DFT results

[RPBE//rev-vdW-DF2] the reaction NBN* → BN* + N* on Ru(10-15) (remark: not checked against measurements): reaction energy (each species adsorbed separately) = -0.67 eV
[r2SCAN+rVV10] Mo(110) (clean surface), reaction NH3 → NH2* + H*, A = 1.12 nm² per cell (remark: not checked against measurements): reaction energy (from the separated reactants to the adsorbed products, with the surface annealed) = -2.16 eV